DFT (LDA) predicts that ZrO2:(Sc,Nb) in the polar Pca2₁ phase, on 12.5% and 12.5% of cation sites respectively (cell and ions relaxed to zero stress, single Zr24Sc4Nb4O64 SQS cell, single-domain state, 1 along the long axis, 3 along P measured from the fluorite phase) (remark: not checked against measurements) has a d33 piezoelectric coefficient of -3.2 pm/V, a d31 piezoelectric coefficient of -2.0 pm/V, a d32 piezoelectric coefficient of -2.9 pm/V, a d15 piezoelectric coefficient of -3.0 pm/V, a d24 piezoelectric coefficient of 9.5 pm/V and an effective thin-film piezoelectric constant d33,f, clamped in plane, along c of -4.81 pm/V.

DFT (r2SCAN) gives an O atom (bonded to 2 In and 2 Zn; 3.54 Å from the defect) at an O vacancy (charge 0; the missing O was bonded to 2 In and 2 Zn; nearest metals Zn at 1.6 Å, Zn at 1.8 Å, In at 1.9 Å, In at 2.8 Å and Zn at 2.9 Å) in amorphous In-Zn oxide (In:Zn = 1:3) (remark: not checked against measurements; a learned potential made the glass; with the core hole its sign may differ) an initial-state contribution to the O 1s binding energy shift from the average over O atoms in the defect-free film of 0.24 eV and a change in the atom's initial-state O 1s binding energy on introducing the defect of -0.12 eV.

DFT (r2SCAN) gives Ca migration by the vacancy mechanism in bixbyite In2O3 (Ia-3) (path: the lowest for long-range travel, on In's site, paired with a vacancy of In, charge -4) (remark: the pair may not be bound; a rival form or path lies close; not checked against measurements) a diffusion barrier at -1.5% volume change under isotropic (hydrostatic) strain of 2.139 eV, a diffusion barrier at +1.5% volume change under isotropic (hydrostatic) strain of 2.154 eV, an activation energy for migration in the most favorable orientation, (001) biaxial strain of -2% of 1.964 eV, an activation energy for migration in the most favorable orientation, (001) biaxial strain of +2% of 1.953 eV, an activation energy for migration in the most favorable orientation, uniaxially stressed along [110] to -1% strain of 2.095 eV and an activation energy for migration in the most favorable orientation, uniaxially stressed along [110] to +1% strain of 2.151 eV.

transition-state theory on HSE06-D3(BJ)//r2SCAN+rVV10 gives the reaction O-H* + Ru(dmpd)2 → O-Ru(dmpd)* + Hdmpd (Ru(dmpd)2 = bis(2,4-dimethylpentadienyl)ruthenium) on methylated amorphous SiO2 (a model of SiOCH), with 2.8 Si-CH3 and 1.4 OH per nm² (1.45 nm² cell, gas at 10 Pa) (remark: not checked against measurements; one patch of a glass that a learned potential made; the slab may have a lower form) an Arrhenius activation energy for product desorption into the gas phase at 250 °C of 1.27 eV and a log10(k_des/s⁻¹) of the gaseous product at 250 °C of 7.7.

PBEsol on r2SCAN+rVV10 geometries gives perovskite (SrTiO3)_8 containing 5 substitutional Hf at Ti positions (SQS, no configurational averaging, zero stress, space group: P1, pseudocubic axes: a ≤ b ≤ c) (remark: not checked against measurements) a mean Born dynamical charge of hafnium in the a direction of 5.88 e, a mean Born effective charge Z*_bb of Hf of 5.87 e, a ⟨Z*_cc⟩ of Hf of 6.16 e, a mean Born dynamical charge of oxygen in the a direction of -2.82 e, a mean Born effective charge Z*_bb of O of -2.83 e and a ⟨Z*_cc⟩ of O of -2.90 e.

DFT (r2SCAN) predicts that H interstitial in amorphous InGaZnO4 (-1 charge state, H–Zn and H–In bond lengths 1.59 and 1.93 Å, shortest H···O distance 2.67 Å) (remark: a learned potential made the glass; this method's wavenumbers just missed their lab check) has an ω_max of H (harmonic) of 1754 cm-1 and a net atomic charge of H from Bader analysis of -0.45 e.

r2SCAN+rVV10 predicts that the reaction Si-C + H2O → Si-OH + H-C of one molecule with one Si-C bond in organosilicate glass (SiCOH) with CH2 as a quarter of its bridges (modelled as Si32C16O48H32) (at one 1.87 Å bond picked for a low product, with the attacked Si bonded to 2 O and 2 C, and the leaving C to 2 H and 2 Si at angles of 107°, 111° and 116° to the bond, in the product) (remark: the glass is a bond-switching model) has a Si–C distance (attacked atom to leaving atom) of 3.54 angstrom, a separation between the Si under attack and the incoming molecule's O of 1.63 angstrom, an O–H distance (O from the molecule, H the transferred atom) of 2.47 angstrom and a distance of the transferred hydrogen atom from the leaving carbon atom of 1.09 angstrom.

HSE06 ΔSCF on r2SCAN geometries predicts that a Ga atom (neighbours O at 1.82, 1.83, 1.91 and 1.94 Å; nearest metal Zn at 3.16 Å) in amorphous In-Ga-Zn-O (In:Ga:Zn = 1:2:1) (pristine structure from quench run 4) (remark: not checked against measurements; a learned potential made the glass) has a ΔBE(Ga 2p) relative to the Ga mean in the defect-free film of 0.33 eV.

DFT (r2SCAN) predicts that S on O's site in MgO (Fm-3m) (neutral) has an off-centre shift of sulfur relative to the lattice site of 0.00 angstrom.

LAK on r2SCAN geometries gives an O atom (bonded to 4 In; 3.98 Å from the defect) at interstitial H (charge +1; as a hydroxyl; nearest metals Zn at 2.3 Å, Zn at 2.5 Å, In at 2.6 Å, Zn at 2.9 Å and In at 2.9 Å) in amorphous In-Zn-O with In:Zn = 1:1 (remark: such values missed their lab check; a learned potential made the glass; the sign means little, as η is near 1) an electric quadrupole coupling constant C_Q of the O-17 nucleus of -2.50 MHz.

ωB97M-V/SMD//B3LYP-D4 gives the second transition state in the aqueous cleavage of the Mo-O bond of MoO2(OH)-OMoO2OH (a cluster model of MoO3) by NH2OH (by its O) (3 further explicit waters, etchant at 1 mol/L, a path on which the metal first binds the new group; at this point: Mo-O breaks and H transfer) a bond order (Wiberg) of the Mo–O linkage to the departing fragment of 0.04, a q_IAO(central Mo) of 1.91 e and an IAO charge q(O) of the leaving atom of -0.78 e.

binary-encounter-Bethe (BEB) theory on Hartree-Fock orbitals with an ωB97M-V threshold predicts that gaseous ScH(vinyl)2 (name: hydridodivinylscandium) (remark: not checked against measurements; Hartree-Fock's electronic state may differ from DFT's) has a total EI cross section (10 eV) of 0.134 Å², a total EI cross section (12 eV) of 1.15 Å², a total EI cross section (15 eV) of 3.08 Å², a total EI cross section (20 eV) of 6.10 Å², a total EI cross section (30 eV) of 10.2 Å² and a total EI cross section (50 eV) of 13.3 Å².

DFT-PBEsol gives orthorhombic CaRh2B2 (Fddd, No. 70) (structure optimized with r2SCAN, axes chosen so that c > b > a) an average carrier speed at the Fermi level of 4.54 ×10⁵ m/s.

PBEsol ΔSCF on r2SCAN+rVV10 geometries predicts that a surface Co atom (bonded to 9 Co, and to Ga of the adsorbate; level with the adsorbate-free surface's top heavy atom; one of 3 alike) beside reacted GaEt3 (split into C4H10Ga (on Co) and C2H5 (on Co)) on clean Co(0001) surface (at a coverage of 1.19/nm²) (remark: its lab check passed, but had no case like this; other products may be lower; about the mean of a spin-split line) has a ΔBE(Co 2p3/2) vs. the substrate peak of -0.16 eV.

DFT (r2SCAN) predicts that mode I cleavage on (100) in cubic FeAl (Pm-3m, No. 221) (remark: this method missed its lab check; a lower, probably false magnetic state was set aside; leaves out plastic flow and lattice trapping) has a lowest mode-I Griffith critical stress intensity K_G among all crack-front directions of 1.20 MPa m^0.5 and a Griffith K_Ic for the toughest crack-front direction of 1.24 MPa m^0.5.

B2GP-PLYP-D3(BJ)//ωB97X-D3(BJ) gives the gas-phase dissociative electron attachment e⁻ + ZnCl2(NHMe2) → ZnCl2⁻ + HNMe2 (remark: not checked against measurements) a 0 K thermochemical limit for the reaction of 0.02 eV.